Formula & System & Functional & Remark & NQCC C_Q for ¹⁷O [MHz] \\
\hline
InGaZnO4 in the amorphous state & O atom (bonded to 1 In, 1 Ga and 2 Zn; 3.68 Å from the defect) at an O vacancy holding one H (charge +1; as H on metal; the missing O was bonded to 2 In and 1 Zn; nearest metals In at 2.1 Å, In at 2.1 Å, Zn at 2.3 Å, Ga at 2.9 Å and Zn at 3.1 Å) & LAK on r2SCAN geometries & such values missed their lab check; a learned potential made the glass; the structure isn't a minimum in HSE06 & -3.03 \\